DFT results

formula, symmetry, case, method, remark, result
ordered Hf0.5Zr0.5O2, P-1, "Na_{Zr} defect, an ordered alloy", DD-RSH-CAM, -, "nearest-neighbour distance d_NN of Na (neighbour: O), charge +1 2.05 Å; Δr(Na) from the lattice site, q = +1 0.67 Å; nearest-neighbour distance d_NN of Na (neighbour: O), charge 0 2.15 Å; Δr(Na) from the lattice site, q = 0 0.29 Å; nearest-neighbour distance d_NN of Na (neighbour: O), charge -1 2.19 Å; Δr(Na) from the lattice site, q = -1 0.22 Å"
Si2ON2 (disilicon dinitride oxide), Cmc21, Na_{i} defect, DD-RSH-CAM, this charge state isn't settled, "nearest-neighbour distance d_NN of Na (neighbour: O), charge -1 2.10 Å; nearest-neighbour distance d_NN of Na (neighbour: O), charge -2 2.32 Å; nearest-neighbour distance d_NN of Na (neighbour: N), charge -3 2.32 Å"
trigonal lithium niobate, -, Na_{i} defect, r2SCAN, this charge state isn't settled, "nearest-neighbour distance d_NN of Na (neighbour: O), charge 0 2.14 Å"
t-hafnium oxide, -, Na_{i} defect, DD-RSH-CAM, -, "nearest-neighbour distance d_NN of Na (neighbour: O), charge +1 2.17 Å"
alpha-gallium oxide, R-3c, Na_{Ga} defect, DD-RSH-CAM, -, "nearest-neighbour distance d_NN of Na (neighbour: O), charge +4 2.04 Å; Δr(Na) from the lattice site, q = +4 0.41 Å; nearest-neighbour distance d_NN of Na (neighbour: O), charge +3 2.03 Å; Δr(Na) from the lattice site, q = +3 0.23 Å; nearest-neighbour distance d_NN of Na (neighbour: O), charge +2 2.04 Å; Δr(Na) from the lattice site, q = +2 0.21 Å"
wurtzite zinc oxide, -, Na_{i} defect, HSE06, -, "nearest-neighbour distance d_NN of Na (neighbour: O), charge +1 2.14 Å"
ferroelectric LiTaO3, R3c, Na on Ta's site, r2SCAN, this charge state isn't settled, "nearest-neighbour distance d_NN of Na (neighbour: O), charge +4 2.16 Å; Δr(Na) from the lattice site, q = +4 0.78 Å; nearest-neighbour distance d_NN of Na (neighbour: O), charge +3 2.09 Å; Δr(Na) from the lattice site, q = +3 0.74 Å; nearest-neighbour distance d_NN of Na (neighbour: O), charge -1 2.06 Å; Δr(Na) from the lattice site, q = -1 0.42 Å"
YAG (Y3Al5O12), Ia-3d, interstitial Na, r2SCAN, -, "nearest-neighbour distance d_NN of Na (neighbour: O), charge +1 1.99 Å"
rhombohedral lanthanum aluminate, R-3c, Na_{i} defect, HSE06, this charge state isn't settled, "nearest-neighbour distance d_NN of Na (neighbour: O), charge +1 2.03 Å; nearest-neighbour distance d_NN of Na (neighbour: O), charge 0 2.03 Å"
B-niobium pentoxide, -, Na_{i} defect, DD-RSH-CAM, -, "nearest-neighbour distance d_NN of Na (neighbour: O), charge +1 2.07 Å; nearest-neighbour distance d_NN of Na (neighbour: O), charge 0 2.07 Å"
rutile TiO2, P42/mnm, Na on Ti's site, DD-RSH-CAM, -, "nearest-neighbour distance d_NN of Na (neighbour: O), charge +1 2.10 Å; Δr(Na) from the lattice site, q = +1 0.12 Å; nearest-neighbour distance d_NN of Na (neighbour: O), charge -3 2.16 Å; Δr(Na) from the lattice site, q = -3 0.01 Å"